With HSEsol, we obtain for OsPAs (space group #31) (under 4 GPa) a calculated energy band gap of 1.38 eV. Measurements on unstrained LaLuO3 (perovskite, Pnma) find an optical gap of 5.6 eV. Calculations on LaLuO3 (space group P3m1) (+1% biaxial strain in the (0001) plane) with DFT (PBEsol) yield a calculated energy band gap of 3.69 eV. With GW (G₀W₀@PBE), we obtain for rhombohedral perovskite potassium niobium oxide (-0.5% strain applied along the [11-20] axis) a calculated energy band gap of 3.71 eV. With HSE06 hybrid DFT, we obtain for a 2D sheet of ScSbSeTe2 a calculated energy band gap of 1.67 eV. With DFT (PBE), we obtain for TlScTe2 (space group #123) (lattice fixed to that of TlGaTe2) a calculated energy band gap of 0.00 eV. Calculations on lutetium niobate (space group #65) with HSE06@PBE yield a calculated energy band gap of 4.34 eV. Calculations on MgCdZn2Te4 (space group #8) ((001)-plane biaxial strain: +0.75%) with HSE06@PBE yield a calculated energy band gap of 1.98 eV. With DFT-LDA, we obtain for Mg2Zn2SSeTe2 (space group #99) a calculated energy band gap of 0.00 eV. Calculations on Ag5InBiO6 (space group #149) with LAK yield a calculated energy band gap of 0.00 eV. With DFT-LDA, we obtain for Bi3SbSeTe5 (space group #8) a calculated energy band gap of 0.34 eV. Calculations on ordered KCl0.5Br0.5 (space group #166) ((0001)-plane biaxial strain: +1.6%) with DFT (PBEsol) yield a calculated energy band gap of 4.33 eV. With LAK, we obtain for K2PbBr6 (space group P4/mnc) a calculated energy band gap of 0.89 eV. Calculations on ZrSnO4 (space group P-3m1) (+1.5% biaxial strain in the (0001) plane, other dimensions held) with HSE06@PBE yield a calculated energy band gap of 3.28 eV. With PBE+D3(BJ), we obtain for In3GaSe3S (space group P3m1) (-0.5% biaxial strain in the (0001) plane) a calculated energy band gap of 0.49 eV. Calculations on Fe3CoPtNi (space group #99) ((001)-plane biaxial strain: +1%) with LDA (VWN) yield a calculated energy band gap of 0.00 eV. With optB86b-vdW, we obtain for Hf4PtS2Se8 (space group P3m1) a calculated energy band gap of 0.31 eV.